Computed values

| formula | space group | functional | number of interstitial electrons per formula unit |
|---|---|---|---|
| Y3CuAg | Cmcm | DFT (r2SCAN) | 0.20 |
| Ba12Au5In | Immm | DFT (r2SCAN) | 0.44 |
| Hf8Zr3 | R-3m | DFT (r2SCAN) | 0.02 |
| Sc3Ti | P63/mmc | DFT (r2SCAN) | 0.06 |
| Sc3ZnAl | Cmcm | DFT (r2SCAN) | 0.30 |
| Y12Pd6In | Im-3 | DFT (r2SCAN) | 0.54 |
| Ca12Zn6Sn | Im-3 | DFT (r2SCAN) | 0.48 |